{"compound": "Ba2CuAuO4", "space_group": "P4/mmm", "system": "-3% biaxial strain in the (100) plane", "method": "DFT (PBEsol)", "c-axis lattice parameter [Å]": 8.851, "mass density [g/cm³]": 7.852, "avg. NN distance r_NN [Å]": 2.106, "minimum first-shell distance around Cu [Å]": 1.843, "longest Cu–neighbour distance in the first coordination sphere [Å]": 1.942, "out-of-plane strain ε_⊥ for the (100) orientation [%]": 2.193}
{"compound": "In2SbSe", "space_group": "P4/mmm", "method": "DFT (PBEsol)", "mean density of states in a window of roughly ±0.2 eV centred on E_F [states/eV per atom]": 0.328, "mean Fermi velocity ⟨v_F⟩ [10⁵ m/s]": 9.753}